DFT results

Formula	Symmetry	Method	E_form [eV atom⁻¹]	experimental value
trigonal AgScSe₂	P3m1, no. 156	r2SCANh	-1.3	-
wurtzite-stannite Ag₂HgSnSe₄	-	HSE06+D3	-0.3	-
omega-Hf	-	DFT (r2SCAN)	0.0	-
orthorhombic Ca₂GeSe₂S₂	Ama2, no. 40	r2SCAN+rVV10	-1.5	-
orthorhombic Si₂(CN₂)N₂	Aea2, no. 41	r2SCAN+rVV10	-0.8	-
Zn2Ni3SbO8	R-3m	DFT (r2SCAN)	-1.4	-
monoclinic AsSe₂	P2₁, no. 4	rev-vdW-DF2	-0.1	-
monoclinic Sn₂Te₅	C2/m, no. 12	DFT (r2SCAN)	-0.1	-
trigonal YSc₂N₃	P3̄m1, no. 164	DFT (r2SCAN)	-2.1	-
BaAgBiSe3	P21/m	r2SCAN+rVV10	-1.0	-
cubic MgGa₅O₈	F4̄3m, no. 216	DFT (r2SCAN)	-2.1	-
hexagonal Sc₅MgGa₃	P6₃/mcm, no. 193	DFT (r2SCAN)	-0.5	-
rhombohedral BaSiF₆	R3̄m, no. 166	DFT (r2SCAN)	-3.8	formation enthalpy = -2894 kJ/mol (298 K)
orthorhombic KNa₂GaO₃	Pnma, no. 62	r2SCANh	-1.8	-
orthorhombic GeSeS	I2₁2₁2₁, no. 24	DFT (r2SCAN)	-0.3	-
rhombohedral Sc₃GeTe₂	R3̄m, no. 166	DFT (r2SCAN)	-1.3	-
orthorhombic ordered MgTe₀.₇₅S₀.₂₅	Pmm2, no. 25	DFT (r2SCAN)	-1.2	-
rhombohedral Ba₂IrGa	R3m, no. 160	r2SCAN+rVV10	-0.4	-
orthorhombic ScSbS₃	Pnma, no. 62	r2SCAN+rVV10	-1.3	-
hexagonal ordered InTe₀.₅Se₀.₅	P6̄m2, no. 187	HSEsol	-0.5	-
hexagonal VGe₂	P6₂22, no. 180	DFT (r2SCAN)	-0.1	-
ScRhGe	P-62m	DFT (r2SCAN)	-1.1	-
monoclinic Sr₂SiS₄	P2₁, no. 4	r2SCAN+rVV10	-1.8	-
hexagonal MnCo₅	P6̄2m, no. 189	DFT (r2SCAN)	0.1	-